Simulation summary

## BaSrTe2O8 (space group R-3)
MACE-MPA-0+D3(BJ) (machine-learned potential) results
bulk modulus: 45 GPa

## In2Ir2La (space group I4/mmm, no. 139)
r²SCAN results
volume: 22.2 Å³/atom

## NiTi2W (space group Fm-3m, no. 225), +0.5% uniaxial strain along [001]
r²SCAN results
remark: without LO-TO splitting
highest zone-center phonon: 281 cm-1

## LuN2OTa (space group Pmc21, no. 26)
GGA-PBEsol results
bulk modulus: 171 GPa

## C6HfSi5 (space group R3, no. 146), -1.5% biaxial strain in the (0001) plane
HSE results
computed band gap: 2.23 eV

## Al6Cu2Pt3Rh (space group I4mm, no. 107)
vdW-DF2 results
volume: 15.2 Å³/atom

## Al3Fe3PtRu2Ti3 (space group Imm2, no. 44)
PBEsol+DMFT results
largest lasting moment of a d shell in the paramagnet: 0.314 μB
largest instantaneous moment of a d shell: 1.701 μB
mass enhancement of the quasiparticles: 1.365

## Ca2SSe2Sn (space group Imm2, no. 44), +2.25% biaxial strain in the (001) plane, other dimensions held
r²SCAN results
remark: without LO-TO splitting
highest zone-center phonon: 200 cm-1

## FeHO2 (space group P1, no. 1)
PBEsol+DMFT results
largest lasting moment of a d shell in the paramagnet: 4.714 μB
largest instantaneous moment of a d shell: 4.740 μB

## CsBe2Cl5 (space group C2)
HSE results
bulk modulus: 11 GPa

## C5Si3Ti2 (space group P3m1, no. 156)
evGW0@r²SCAN results
computed band gap: 1.42 eV

## Ge2Si4Ta2Ti (space group C222, no. 21)
r²SCAN results
density of states within about 0.2 eV of the Fermi level: 0.234 states/eV per atom